Calculated properties

compound & space group & system & theory & result \\
\hline
TaVO5 & Cmmm & at 3 GPa & r2SCAN & density of states N(E) averaged over approximately EF ± 0.4 eV 0.101 states/eV per atom \\
LaLuAl2O6 & P4/mmm & at 10 GPa & r²SCAN+rVV10 & me* 0.49 m_0 \\
Ir6GeSi2 & P-6 & - & PET-OMAD-S (machine-learned potential) & bulk modulus 251 GPa \\
LiOH & P4/nmm & - & PBEsol+D3(BJ)-ATM & calculated direct gap Eg,dir 4.275 eV \\
WRu3 & Pmmm & - & PBEsol & ΔHf 0.07 eV/atom \\
InAlS3 & R3c & [11-20]–[0001] shear strain: +3% & PBE & E_strain 1.712 meV/atom; shear stress component 0.914 GPa \\
HfCrN2 & P4/mmm & - & LAK & net magnetic moment μ 0.76 Bohr magnetons per atom \\
NdAuPb & P-3m1 & - & r²SCAN+D3(BJ) & net magnetic moment μ 1.34 Bohr magnetons per atom \\